Simulation summary

## Zn$_{2}$SiF$_{8}$ (#12), F-site O (2-fold site), 1 in 24
DD-RSH-CAM results
remark: doubtful
theoretical widest band gap in the vicinity of the Fermi level: 8.894 eV

## VSnO$_{2}$ (#166), (11$\bar{2}$0) face, 7.6 Å film
r2SCAN meta-GGA results
electron work function: 3.6 eV

## Ti$_{8}$Al$_{7}$Ge (#74), far pair
DFT-LDA results
density of electronic states g(E) within roughly 0.4 eV on either side of the Fermi level: 0.833 states/eV per atom

## RuCu$_{3}$Al$_{8}$ (#221), neutral vacancy on the Al sublattice, 24-atom cell
BEEF-vdW results
density of electronic states g(E) within roughly 0.4 eV on either side of the Fermi level: 0.421 states/eV per atom

## MoCuAl$_{4}$ (#123), Mo-site Cr, 1 in 4
r2SCAN meta-GGA results
density of electronic states g(E) within roughly 0.4 eV on either side of the Fermi level: 0.471 states/eV per atom
spin polarization near the Fermi level: 4.47 %
maximum atom-resolved spin moment: 3.341 μB

## Ir$_{2}$Ni (#62), (001) face, 15.8 Å film
r2SCAN meta-GGA results
average nearest-neighbor distance: 2.560 Å
z$_{max}$ − z$_{min}$ of the slab's atomic positions: 14.26 Å
minimum atomic pair distance r$_{min}$: 2.491 Å

## MnIn$_{2}$S$_{2}$Se$_{2}$ (#5), neutral vacancy on the S sublattice, 35-atom cell
r2SCAN meta-GGA results
mean radial shift ⟨Δr⟩ of the defect's first neighbours (negative if inward): -0.145 Å
greatest distance moved by any host atom: 0.560 Å

## InVSe2 (P-6m2), Zn substituting for In, 1 in 9
DFT (PBEsol) results
substitutional energy: 0.6 eV

## CrMn2Ni (P4/mmm), (110) surface, 8.2 Å film
DFT (PBEsol) results
remark: doubtful
density of electronic states g(E) within roughly 0.2 eV on either side of the Fermi level: 0.731 states/eV per atom
spin polarization near the Fermi level: -28.66 %
maximum atom-resolved spin moment: 3.108 μB

## Ca$_{4}$SnTe$_{5}$ (#139)
r2SCAN meta-GGA results
193 nm refractive index: 1.574
imaginary refractive index (193 nm): 1.983

## VNi2Te3 (P21/m), neutral Ni vacancy (8-fold site), 24-atom cell, from the pure elements
PET-OMat-S (machine-learned potential) results
remark: doubtful: it includes the strain energy of another functional's geometry
E$_{form}$: 0.9 eV

## Fe$_{3}$CoNi$_{12}$ (#123)
r2SCAN+rVV10 results
remark: doubtful: it includes the strain energy of another functional's geometry
formation energy per atom: -0.1 eV per atom